Within r2SCAN, HgMg4S5 (I-4) (+3% axial strain in the [110] direction) is found to have a hole mass (harmonic mean over directions) of 0.734 m_e, an energy relative to the unstrained cell of 2.862 meV/atom and a uniaxial stress, positive in tension of 1.370 GPa.
C7H8N4Se (P21) was studied in rev-vdW-DF2 (remark: doubtful), where its hole mass (harmonic mean over directions) equals 3.416 m_e.
lanthanum yttrium oxide (R-3) (biaxially strained by -1.5% in the (11-20) plane) was studied in HSE06 (remark: doubtful), where its hole mass (harmonic mean over directions) equals 1.374 m_e.
LiLuRhSb (F-43m) was studied in r2SCAN, where its hole mass (harmonic mean over directions) equals 0.235 m_e, its shear modulus (Hill average) equals 57.01 GPa, its Young's modulus (Hill average) equals 145.9 GPa, its elastic constant C11 equals 160.7 GPa and its elastic constant C12 equals 85.17 GPa.